Computed values

GGA-PBE gives BiSbSeTe$_2$ in Cm (remark: without LO-TO splitting) a highest phonon wavenumber at q = 0 (without LO–TO splitting) of 169 cm⁻¹.

PBE+D3(BJ) gives a sheet of TaSnS4 in P2/m (2 layers) a ⟨d$_{NN}$⟩ of 2.486 Å, a thickness between the outermost atoms of 8.580 Å and an average interlayer spacing of 5.668 Å.